First-principles data

Within LDA, MnSb (P63/mmc, hexagonal) is found to have a density of states within about 0.2 eV of the Fermi level of 0.913 states/eV per atom, a spin polarisation near the Fermi level of -33.05 % and a largest spin moment on one atom of 2.779 μB. As measured, MnSb (P63/mmc) has an ordered moment of 3.3 μB (NiAs type, powder, for Mn, 293 K, magnetic form factor extrapolated to zero scattering vector, neutron diffraction).

Mn2Zn2N (Cmmm) was studied in PBEsol (remark: not the ground state), where its density of states within about 0.2 eV of the Fermi level equals 0.741 states/eV per atom, its spin polarisation near the Fermi level equals -45.33 % and its largest spin moment on one atom equals 1.735 μB.

ordered Hf0.2Ti0.8N (Immm, orthorhombic) (under an applied pressure of 12 GPa) was studied in RPBE, where its density of states within about 0.2 eV of the Fermi level equals 0.389 states/eV per atom.

Within PBE, ZrTaGe2Si2 (C2, monoclinic) is found to have a density of states within about 0.2 eV of the Fermi level of 0.276 states/eV per atom.

Pb2HfNbO6 (P4/mmm, tetragonal) was studied in PBE, where its density of states within about 0.2 eV of the Fermi level equals 0.383 states/eV per atom.

GaAl2 (P-3m1, trigonal) (under uniaxial strain of +3% in the [0001] direction, other dimensions fixed) was studied in r2SCAN, where its density of states within about 0.2 eV of the Fermi level equals 0.360 states/eV per atom, its mean Fermi velocity equals 15.01 10⁵ m/s, its energy relative to the unstrained cell equals 6.943 meV/atom and its uniaxial stress, positive in tension equals 4.095 GPa.

Within r2SCAN, Cu2NCl (C2, monoclinic) is found to have a density of states within about 0.2 eV of the Fermi level of 0.412 states/eV per atom and a mean Fermi velocity of 3.716 10⁵ m/s.

TiTaAl4 (Amm2, orthorhombic) (-3% [010] uniaxial strain) was studied in PBEsol, where its density of states within about 0.2 eV of the Fermi level equals 0.430 states/eV per atom, its energy relative to the unstrained cell equals 7.927 meV/atom and its uniaxial stress, positive in tension equals -5.291 GPa.

A two-dimensional crystal of SnSSe (using the WSSe cell parameters) was studied in revPBE, where its density of states within about 0.2 eV of the Fermi level equals 0.643 states/eV per atom.

A two-dimensional crystal of Ti2MoS4Se2 (using the W2MoS4Se2 cell parameters) was studied in PBE, where its density of states within about 0.2 eV of the Fermi level equals 0.558 states/eV per atom.

Within PBEsol, cubic Laves phase LuFe2 (without spin polarization) is found to have a density of states within about 0.2 eV of the Fermi level of 2.131 states/eV per atom.

CaAl2Ge2 (P-3m1, trigonal) (using the YAl2Ge2 cell parameters) was studied in r2SCAN, where its density of states within about 0.2 eV of the Fermi level equals 0.140 states/eV per atom.

Within PBEsol, RuPd2Ni3Si3 (Amm2, orthorhombic) (-1.5% isotropic strain within the (001) plane) is found to have a density of states within about 0.2 eV of the Fermi level of 0.447 states/eV per atom, an energy relative to the unstrained cell of 5.125 meV/atom and a mean in-plane stress, positive in tension of -4.473 GPa.

Within PBE, ordered Mg0.25Cd0.75 (Pm-3m, cubic) is found to have a density of states within about 0.2 eV of the Fermi level of 0.367 states/eV per atom, a mean Fermi velocity of 12.42 10⁵ m/s, a shear modulus (Hill average) of 7.84 GPa, a Young's modulus (Hill average) of 22.17 GPa, an elastic constant C11 of 61.04 GPa and an elastic constant C12 of 33.61 GPa. In experiments on Mg0.25Cd0.75 (P63/mmc), the shear modulus is 11 GPa (Voigt average from measured stiffnesses).

LaYTi2O6 (Fm-3m, cubic) was studied in PBE, where its density of states within about 0.2 eV of the Fermi level equals 0.405 states/eV per atom.

Within PBEsol, GaNi2Cu (Fm-3m, cubic) (using the TiNi2Cu cell parameters) is found to have a density of states within about 0.2 eV of the Fermi level of 0.603 states/eV per atom, a mean Fermi velocity of 4.765 10⁵ m/s and a largest spin moment on one atom of 0.000 μB.

PtNi5 (Pmmm, orthorhombic) (under uniaxial strain of -3% in the [001] direction, other dimensions fixed) was studied in PBEsol, where its density of states within about 0.2 eV of the Fermi level equals 1.615 states/eV per atom, its spin polarisation near the Fermi level equals -74.73 % and its largest spin moment on one atom equals 0.679 μB.

Within MS2, LiPdGa2 (Fm-3m) (at 10 GPa) is found to have a density of states within about 0.2 eV of the Fermi level of 0.217 states/eV per atom and a mean Fermi velocity of 10.76 10⁵ m/s.

Within WC, Ni2GeSi (Pmm2) (-1% biaxial strain in the (001) plane) is found to have a density of states within about 0.2 eV of the Fermi level of 0.305 states/eV per atom and a mean Fermi velocity of 5.963 10⁵ m/s.

BaNi2As2 (I4/mmm) (at 20 GPa) was studied in RPBE, where its density of states within about 0.2 eV of the Fermi level equals 0.527 states/eV per atom.

Within PBE, RuCoB (Fmmm, orthorhombic) is found to have a density of states within about 0.2 eV of the Fermi level of 0.938 states/eV per atom, a spin polarisation near the Fermi level of -25.15 % and a largest spin moment on one atom of 1.301 μB.

OsFe3B4 (Pm, monoclinic) (ε_biax = +2% in the (001) plane, all other strains zero) was studied in PBE, where its density of states within about 0.2 eV of the Fermi level equals 0.760 states/eV per atom, its spin polarisation near the Fermi level equals -53.16 %, its largest spin moment on one atom equals 1.857 μB and its mean in-plane stress, positive in tension equals 11.45 GPa.

Within PBE, PbGe3 (C2/m, monoclinic) (using the SnGe3 cell parameters) is found to have a density of states within about 0.2 eV of the Fermi level of 0.129 states/eV per atom.

FeCo4Ni (P3m1) (+1% biaxial strain in the (0001) plane) was studied in PBEsol, where its density of states within about 0.2 eV of the Fermi level equals 0.918 states/eV per atom, its spin polarisation near the Fermi level equals -56.61 %, its largest spin moment on one atom equals 2.335 μB, its energy relative to the unstrained cell equals 2.749 meV/atom and its mean in-plane stress, positive in tension equals 4.601 GPa.